SnPb2SeTe2 (space group No. 156) by rev-vdW-DF2 (remark: doubtful) -> reciprocal of the direction-averaged inverse hole effective mass 0.091 mₑ
Sn2Si3C4Ge (space group No. 160), +0.5% biaxial strain in the (0001) plane by DFT-PBEsol -> cell volume per atom 15 Å³/atom